First-principles data

* Al3Hf in I4/mmm, antisite Al on the Hf sublattice, Al3Ti-type structure: r2SCAN + dilute-defect thermodynamics (remark: not checked against measurements) Arrhenius formation energy at 300 °C at exact stoichiometry 2.32 eV, E_f^eff (300 °C, 0.2 at.% excess Al) 0.00 eV, E_f^eff (300 °C, 0.2 at.% excess Hf) 3.28 eV
* bare bixbyite Y2O3(111), O atom (in ClMoO2; bonded to Mo, and to Y of the surface) of reacted MoO2Cl2 (split into ClMoO2 (on O and Y) and Cl (on Y)), coverage 0.52 per nm²: PBEsol ΔSCF on r2SCAN+rVV10 geometries (remark: its lab check passed, but had no case like this; other products may be lower; less sure, as electrons probably drifted into a level that the hole pulls down) O 1s core ionization energy (relative to the vacuum level of the surface with no adsorbate, calibrated using one experimental peak) 534.98 eV, O 1s binding energy shift relative to the substrate peak 0.93 eV
* nitrided SiO2 on Si(001), O atom (bonded to 2 Si at 1.62 Å with an angle of 149°; 5.3 Å into the amorphous SiO2 from the interface) in a stack: r2SCAN ΔSCF on HSE06 geometries (remark: atoms' shifts narrowly missed their lab check; one small model of the interface) O 1s chemical shift from the average binding energy in the bulk-like region of the amorphous SiO2 0.15 eV
* low-density amorphous InGaZnO4 (4.75 g/cm³), O atom (bonded to 1 In and 2 Zn; 3.49 Å from the defect) at interstitial H (charge -1; as a hydroxyl; nearest metals Ga at 2.4 Å, In at 2.5 Å, In at 2.6 Å, In at 2.8 Å and Ga at 3.0 Å): LAK on r2SCAN geometries (remark: such values missed their lab check; a learned potential made the glass; it may ionize in a larger cell; metals trap two of the electrons, and in HSE06 such forms are almost never as stable as charge +1) ¹⁷O QCC (C_Q) 5.29 MHz
* a Si vacancy near the interface of HfO2 on Si(001), 1.7 Å into the Si from interface 1, the upper (001) face of Si against HfO2, at a site bonded to 4 Si, Fermi level at the VBM of Si, against Si: HSE (remark: one site in one model; not converged with the cell's size; not checked against measurements) E^f (q = 0) 3.62 eV, E^f (q = -1) 4.28 eV
* amorphous In-Ga-Zn-O (In:Ga:Zn = 1:3:2), Ga atom (neighbours O at 1.84, 1.88, 1.94, 1.99 and 2.08 Å; nearest metal Ga at 2.84 Å), pristine, quenched model 3: HSE06 ΔSCF on r2SCAN geometries (remark: not checked against measurements; a learned potential made the glass) Ga 2p core-level binding energy shift relative to the Ga average in the defect-free film 0.15 eV
* the fcc Rh(111) / C40 VSi2(0001) junction, listed from the bottom up, matched at 3:1 surface cells, strained by up to 1.4%, close-packed rows parallel: r²SCAN (remark: an idealized interface) interface plane spacing, Rh (lower) / VSi2 (upper) 2.05 Å, smallest Rh–Si spacing between the lower Rh and the upper VSi2 2.31 Å, smallest Rh–V spacing between the lower Rh and the upper VSi2 2.55 Å
* gas-phase dissociative attachment (e + W(OH)3 → OH⁻ + W(OH)2): PBE0-D3(BJ)//ωB97X-D3(BJ) (remark: not checked against measurements; a ground state's spin is unsure) thermochemical threshold E_th(0 K) 2.83 eV
* single-silanol-terminated (101) surface of α-cristobalite SiO2 with a hydroxyl density of 4.9 nm⁻², etch step (*O)3Hf(OH) + HCl(g) → (*O)3HfCl + H2O(g) (HCl replacing OH; Hf in place of the reacting Si atom), 1.63 nm² supercell: HSE06-D3(BJ)//r2SCAN+rVV10 (remark: r2SCAN+rVV10 missed its lab check on barriers; a higher saddle may lie on the way; the saddle covers only a later part of the step) reaction barrier relative to the initial structure of the pathway 0.53 eV, saddle-point energy relative to the separated-reactant asymptote -0.95 eV, overall energy barrier (largest increase from any state to a subsequent one, including desorption) 1.02 eV
* gas-phase dissociative ionization e⁻ + ZrCl3(acac) → ZrCl3 + acac⁺ (rearranged) + 2 e⁻, acac: acetylacetonato: PBE0-D3(BJ)//ωB97X-D3(BJ) (remark: not checked against measurements) thermochemical threshold E_th(0 K) 13.44 eV
* the 180° domain wall on (31-40) in wurtzite CuBr, an IDB* with a kink every 3½ cells, whose step moves those kinks, at -3% biaxial strain across the polar axis: r2SCAN+rVV10 (remark: not checked against measurements; small changes of the gap are unreliable) theoretical energy band gap (of a single domain, on the supercell's k-mesh) 0.95 eV, theoretical energy band gap (with the walls, on the supercell's k-mesh) 0.82 eV, valence band maximum referenced to the monodomain VBM 0.05 eV, CBM relative to the single-domain CBM -0.08 eV
* am-Ga2O3, Ga atom (bonded to 4 O; 3.03 Å from the defect) at an O vacancy holding two H (charge +2; as one H on metal and a hydroxyl; the missing O was bonded to 3 Ga; nearest metals Ga at 1.8 Å, Ga at 1.9 Å, Ga at 2.4 Å, Ga at 3.1 Å and Ga at 3.5 Å): LAK on r2SCAN geometries (remark: such values missed their lab check; a learned potential made the glass; the sign means little, as η is near 1) C_Q(⁷¹Ga) 17.5 MHz
* CHCHC adsorbed on Ru(0001): r2SCAN+rVV10//rev-vdW-DF2 (remark: the same calculation in rev-vdW-DF2 missed its lab check) formation energy relative to CH4(g) and H2(g) 2.81 eV
* Ni(cyclo[CCHCHCHCH])(NO)* dissociation to Ni(NO)* + cyclo[CCHCHCHCH]* over the Al/Ni-terminated (110) facet of NiAl: rev-vdW-DF2 (remark: this method puts whole depositions too far uphill) reaction energy for separately adsorbed reactants and products 0.82 eV
* the reaction Ir(EtCp)(chd)* → Ir(EtCp)* + chd* on Ir(111), chd: 1,3-cyclohexadiene: RPBE//rev-vdW-DF2 (remark: the path may rise further; only an estimate, as no saddle converged; the reactant is unbound in this method, so this means little) forward activation barrier from the adsorbed reactant 0.88 eV
* RuSi in Pm-3m, free-standing 0.41 nm thick (110) film, 2 atomic layers, 300 K, current along [001]: PBEsol + non-self-consistent spin-orbit coupling on rescaled r2SCAN geometries (remark: not checked against measurements) width-normalized ballistic conductance 5.16 G₀/nm, specific ballistic conductance G_b/A 0.972 ×10¹⁵ S/m², ballistic conductance per unit area relative to bulk 2.21, σ/σ_bulk (same constant τ) 0.956